First-principles data

r2SCAN meta-GGA run on ScBN2 [P3m1], using the InBN2 cell parameters (remark: doubtful) finished: conduction-band effective mass = 0.93 m_e
PW91 run on ordered GeS0.5Se0.5 [P21/m], (001) biaxial strain, ε = +1.2% finished: conduction-band effective mass = 0.26 m_e
DFT-LDA run on Nb2SrBa3O9 [P-3m1] finished: conduction-band effective mass = 0.77 m_e
PBE+D3(BJ) run on Al4TeSe2S [P3m1] finished: conduction-band effective mass = 0.45 m_e
DFT (PBE) run on zirconium molybdate, freestanding sheet finished: conduction-band effective mass = 0.67 m_e
DFT (PBE) run on Zr2YNaO6 [Amm2], 6 GPa finished: conduction-band effective mass = 0.49 m_e
revPBE run on Be3HgO4 [I-42m] finished: conduction-band effective mass = 0.30 m_e
DFT-LDA run on Na6Cl5Br [Cmmm] finished: conduction-band effective mass = 0.37 m_e
DFT (PBEsol) run on NaBr [Fm-3m], on the lattice of NaCl finished: conduction-band effective mass = 0.29 m_e
DFT (PBEsol) run on TaSc3O7 [C2221], +1.6% equibiaxial strain in (010), other strain components zero finished: conduction-band effective mass = 1.40 m_e
rev-vdW-DF2 run on Bi2Te2Se [R3m] finished: conduction-band effective mass = 0.10 m_e
DFT-LDA run on hexagonal diamond silicon [P63/mmc], (0001) biaxial strain, ε = +1.5% finished: conduction-band effective mass = 0.28 m_e [observed: unstrained Si (phase not stated): electron mass = 0.19 m_e (smallest effective mass)]
PBE+D3(BJ) run on InGa7Se7S [P3m1], +2% uniaxial strain along [11-20] finished: conduction-band effective mass = 0.10 m_e
DFT (PBE) run on ordered Sc0.75Al0.25N [Pm] finished: conduction-band effective mass = 0.61 m_e
DFT (PBEsol) run on indium(I) iodide, freestanding sheet, strained +1.6% along both in-plane axes finished: conduction-band effective mass = 0.22 m_e
DFT (PBEsol) run on GeSe, sheet, +0.8% uniaxial strain along a shortest lattice vector finished: conduction-band effective mass = 0.21 m_e